Computed values

| compound | space group | system | functional | remark | result | measured |
|---|---|---|---|---|---|---|
| clausthalite (lead(II) selenide) | - | -1.6% biaxial strain in the (001) plane | PW91 | doubtful: the gap is so narrow that the bands may be inverted | hole mass (harmonic mean over directions) 0.108 m_e | unstrained PbSe (halite, Fm-3m): hole mass 0.34 m_e |
| Al4PAs3 | Cc, #9 | - | DFT (PBE) | - | hole mass (harmonic mean over directions) 0.255 m_e; highest zone-centre vibration of the computed cell 401.0 cm⁻¹; energy relative to the Cm order with 42% unlike pairs 0.006 meV/atom | - |
| barium strontium hafnium oxide BaSrHf2O6 | Imm2, #44 | on the lattice of BaSrTi2O6 | BLYP | doubtful | hole mass (harmonic mean over directions) 0.856 m_e | - |
| strontium magnesium antimonide SrMg2Sb2 | P-3m1, #164 | - | DFT (PBEsol) | - | hole mass (harmonic mean over directions) 0.218 m_e | - |
| MgPbC2N4 | C2/m, #12 | - | DFT (PBE) | - | hole mass (harmonic mean over directions) 0.441 m_e | - |
| indium aluminum nitride InAlN2 | P3m1, #156 | - | PBE+D3(BJ) | - | hole mass (harmonic mean over directions) 0.428 m_e | - |
| magnesium zinc oxide MgZnO2 | Pmn21, #31 | +3% uniaxial strain along [010], other dimensions held | DFT (PBE) | doubtful | hole mass (harmonic mean over directions) 1.014 m_e | - |
| Zn5S4Se | I-4m2, #119 | +1.2% biaxial strain in the (001) plane | optB88-vdW | - | hole mass (harmonic mean over directions) 0.347 m_e; energy relative to the unstrained cell 1.466 meV/atom; mean in-plane stress, positive in tension 0.820 GPa | - |
| LiAuS2 | P1 | - | DFT (PBEsol) | doubtful | hole mass (harmonic mean over directions) 1.403 m_e | - |
| magnesium hafnium titanium oxide Mg4HfTiO8 | P2221, #17 | - | PBEsol+U | doubtful | hole mass (harmonic mean over directions) 1.307 m_e | - |
| La2Mn2O7 | Fd-3m | on the lattice of Y2Mn2O7 | r2SCAN+rVV10 | - | hole mass (harmonic mean over directions) 2.132 m_e; largest spin moment on one atom 2.462 μB | - |
| lithium tantalum vanadium oxide Li2TaVO6 | R3, #146 | on the lattice of Li2TaNbO6 | DFT (PBEsol) | - | hole mass (harmonic mean over directions) 1.956 m_e | - |